DFT results

With HSE06 hybrid DFT, we obtain for F on O's site in amorphous In-Ga-Zn oxide (In:Ga:Zn = 1:2:1) (at an O site originally bonded to Ga at 1.82 Å, Ga at 1.90 Å, In at 2.20 Å, Fermi level at the conduction band minimum, against ½F2 and ½O2) (remark: a learned potential made the glass; not checked against measurements; one site in one model; the ion has left its site, so it's more like an interstitial near a neutral vacancy) a formation energy at charge -1 of 0.63 eV.